{"compound": "aqueous [TaO(C2H4NO2)(OH)3]⁻", "system": "distorted octahedral, singlet, ligand bound by 1 O on N and 1 carbonyl O, protonated at amide N; ligand, in any protonation state: acetohydroxamate", "method": "B3LYP-D4/C-PCM with no outer waters", "bond length from Ta to the ligand's O on N [Å]": 2.118, "Ta–O_carbonyl distance to the ligand [angstrom]": 2.326, "bond length R(Ta–O_oxo) [angstrom]": 1.788, "shortest bond distance r(Ta–OH) [angstrom]": 2.003, "maximum Ta–O bond length to a hydroxide ligand [angstrom]": 2.010}